DFT results

At the r2SCAN level, Sr5O(AsO4)3 (space group P63/m) shows a hydrostatic pressure coefficient of the energy gap of -21.7 meV/GPa, a calculated band gap volume deformation potential of 1.59 eV, a calculated V(∂E_g^dir/∂V) of 1.59 eV, a logarithmic derivative of the magnetic moment with respect to volume of 0.05 and a bulk modulus of 73.3 GPa.

At the r2SCAN level, KSc(SO4)2 (space group P-3m1) shows a hydrostatic pressure coefficient of the energy gap of -1.3 meV/GPa, a calculated band gap volume deformation potential of 0.03 eV, a calculated V(∂E_g^dir/∂V) of -0.26 eV and a bulk modulus of 23.4 GPa.